Simulation summary

r²SCAN predicts that Pd₅GaAs in #123 has a formation energy per atom of -0.5 eV atom⁻¹.